Computed values

[r2SCAN meta-GGA] triclinic MoSn16Ge15Si31As (P1, no. 1): largest site-resolved magnetic moment = 0.74 Bohr magnetons, saturation magnetisation μ_0M_s = 0.00 T, E(lowest non-FM order) − E(FM) = -1 meV per magnetic atom
[r2SCAN meta-GGA] K2Zr2SnO7 (Pnma): total magnetic moment per atom = 0.00 μB/atom
[rev-vdW-DF2] triclinic Pt4Br7F9 (P1, no. 1): D_calc = 6.28 g/cm3, E_hull (compound itself excluded from the hull) = 46 meV per atom
[r2SCAN+rVV10] trigonal NiPt4Te8 (P3m1, no. 156): total magnetic moment per atom = 0.00 μB/atom
[r2SCAN+rVV10] orthorhombic Cs4Mg3Cd3Te8 (I222, no. 23): total magnetic moment per atom = 0.00 μB/atom
[r2SCAN+rVV10] BaLa12 (P-3): average volume per atom = 39.1 A^3/atom
[r2SCAN meta-GGA] orthorhombic Li4MgO3 (Imm2, no. 44), (010) face (remark: on (010), nearest to Li and O): r2SCAN activation energy for H2 dissociation from the gas phase = 0 eV, H2 dissociation barrier relative to the adsorbed molecule at the r2SCAN level = 0.09 eV, r2SCAN transition-state energy for H2 dissociation = 0.00 eV
[r2SCAN meta-GGA] monoclinic RbY3(CN2)5 (P21/m, no. 11): average volume per atom = 13.7 A^3/atom
[r2SCAN+rVV10] tetragonal CsRbInAlSe4 (P4/nbm, no. 125): total magnetic moment per atom = 0.00 μB/atom
[r2SCAN meta-GGA] monoclinic Al24ZrGe4TcO48 (P2, no. 3): compression modulus = 187 GPa
[r2SCAN+rVV10] Cs2HfO3 (Cmcm), (110) surface: surface energy σ = 0.46 J/m²
[r2SCAN meta-GGA] orthorhombic Sr2NiO4 (Cmce, no. 64): D_calc = 5.59 g/cm3, energy of cohesion = 4.99 eV atom⁻¹, total density of states (TDOS) at E_F = 0.345 per eV per atom
[r2SCAN meta-GGA] cubic Ni2CuAl (Fm-3m, no. 225), (110) face: work function = 4.90 eV
[r2SCAN meta-GGA] orthorhombic LaTi3NbN5 (Pmmn, no. 59): D_calc = 6.50 g/cm3, E_hull (compound itself excluded from the hull) = 114 meV per atom, energy of cohesion = 6.47 eV atom⁻¹, total density of states (TDOS) at E_F = 0.37 per eV per atom
[r2SCAN meta-GGA] monoclinic AgAlP2S6 (C2, no. 5): E_form = -0.53 eV atom⁻¹
[HSE06 hybrid DFT] monoclinic Na2Mg5Al18O32F2 (C2/m, no. 12): calculated E_g^dir = 5.70 eV